Calculated properties

Crystal & System & Functional & Remark & Result \\
\hline
α-SiO2 (cristobalite) (101) functionalized with 4.9 NH2 groups per nm² & etch step (*O)3Si(NH2) + HF(g) + HF(g) → (*O)2SiF(NH2) + *OH + HF(g) (HF breaking the Si-O back bond, with a second HF as the proton's relay), cell area 1.63 nm² & transition-state theory on rev-vdW-DF2//r²SCAN+rVV10 & r2SCAN+rVV10 missed its lab check on barriers; a higher saddle may lie on the way; the products lie above the transition state; the surface is metastable, as it has a lower form; this method's largest rise lies between other states & log10 of the elementary-step rate constant in s⁻¹ from the adsorbed state at T = 25 °C -11.7; log10 of the elementary-step rate constant in s⁻¹ from the adsorbed state at T = 250 °C -1.5; log10 of the elementary-step rate constant in s⁻¹ from the adsorbed state at T = 600 °C 4.0 \\
(0001) face of β-Si3N4 bearing 6.0 NH2 and 6.0 NH per 100 Å² & reaction N-GaEt2* + NH3 + NH3 → N-GaEt(NH2)* + C2H6 + NH3 (co-reactant's ligand exchange; following N-H* + GaEt3 → N-GaEt2* + C2H6; the grafted Ga is bonded to one N and one NH2 of the surface), cell area 1.50 nm² & transition-state theory on rev-vdW-DF2//r²SCAN+rVV10 & r2SCAN+rVV10 missed its lab check on barriers & log10 surface reaction rate constant (s⁻¹, from the adsorbed state, 100 °C) -9.2; log10 surface reaction rate constant (s⁻¹, from the adsorbed state, 200 °C) -5.0; log10 surface reaction rate constant (s⁻¹, from the adsorbed state, 300 °C) -2.3; log10 surface reaction rate constant (s⁻¹, from the adsorbed state, 400 °C) -0.4 \\
Ge(100)-(2×1)-H with singly H-terminated dimer atoms & reaction Ge-H* + SiH2Cl2 → Ge-Cl* + SiH3Cl (ligand's swap with surface hydrogen), 1.28 nm² supercell & transition-state theory on ωB97M-V//r²SCAN+rVV10 with a CCSD(T) cluster correction & not checked against measurements & log10 k_ads→TS (k in s⁻¹) at 300 °C -1.9; log10 k_ads→TS (k in s⁻¹) at 400 °C 0.2 \\
(-111) surface of monoclinic HfO2, hydroxylated with 2.3 terminal and 2.3 bridging OH per nm² & reaction O-H* + InCp → O-In* + CpH (first ligand exchange), cell area 1.31 nm² & transition-state theory on HSE06-D3(BJ)//r²SCAN+rVV10 & r2SCAN+rVV10 missed its lab check on barriers; other bonds change too & log10 surface reaction rate constant (s⁻¹, from the adsorbed state, 300 °C) 7.3; log10 surface reaction rate constant (s⁻¹, from the adsorbed state, 400 °C) 8.2 \\
otherwise hydrogen-covered silicon (110) surface & reaction Cl* + H* → HCl(g) (recombinative desorption) at two top atoms that face each other across a trough (Si-Cl and Si-H), 1.25 nm² supercell & transition-state theory on r²SCAN+rVV10 & this method missed its lab check on barriers; the products lie above the transition state & base-10 logarithm of the barrier-crossing rate constant in s⁻¹ at 400 °C -7.5; base-10 logarithm of the barrier-crossing rate constant in s⁻¹ at 600 °C -2.5; base-10 logarithm of the barrier-crossing rate constant in s⁻¹ at 800 °C 0.6; base-10 logarithm of the barrier-crossing rate constant in s⁻¹ at 1000 °C 2.8 \\
α-Al2O3(0001) hydroxylated to 15.3 bridging OH/nm² & reaction O-H* + SiH3Cl → O-SiH3* + HCl (first ligand exchange), cell area 1.37 nm² & transition-state theory on rev-vdW-DF2//r²SCAN+rVV10 & r2SCAN+rVV10 missed its lab check on barriers & log10 surface reaction rate constant (s⁻¹, from the adsorbed state, 300 °C) 6.0; log10 surface reaction rate constant (s⁻¹, from the adsorbed state, 400 °C) 6.8 \\
bare Si(001)-2×1 surface & reaction Ge2H6(g) → Ge2H5* + H* (dissociative adsorption) at neighbouring atoms of two dimers in one row (bare Ge and bare Ge), 2.36 nm² supercell & transition-state theory on rev-vdW-DF2//r²SCAN+rVV10 & r2SCAN+rVV10 missed its lab check on barriers & log10 k_ads→TS (k in s⁻¹) at 400 °C 8.5; log10 k_ads→TS (k in s⁻¹) at 600 °C 9.1 \\
OH-terminated amorphous InGaZnO4 (6.9 OH nm⁻²) & reaction O-H* + InEt3 → O-InEt2* + C2H6 (first ligand exchange), cell area 1.16 nm² & transition-state theory on HSE06-D3(BJ)//r²SCAN+rVV10 & r2SCAN+rVV10 missed its lab check on barriers; one patch of a glass that a learned potential made & log10 surface reaction rate constant (s⁻¹, from the adsorbed state, 100 °C) 7.5; log10 surface reaction rate constant (s⁻¹, from the adsorbed state, 200 °C) 8.6; log10 surface reaction rate constant (s⁻¹, from the adsorbed state, 300 °C) 9.3; log10 surface reaction rate constant (s⁻¹, from the adsorbed state, 400 °C) 9.7 \\